First-principles data

| crystal | symmetry | functional | L* | color coordinate a* | b* (CIELAB color) | C*ab |
|---|---|---|---|---|---|---|
| RbNa6Hg4 | P-6m2 | r²SCAN | 89 | -1 | 4 | 4 |
| Sc2Ti3TaN6 | C2/m, #12 | r²SCAN | 87 | -7 | 56 | 56 |
| Fe2HfSn | Fm-3m, #225 | r²SCAN | 69 | 8 | 0.00 | 8 |
| MoRh2Cu | Pmmn, #59 | r²SCAN | 83 | 1 | -1 | 1 |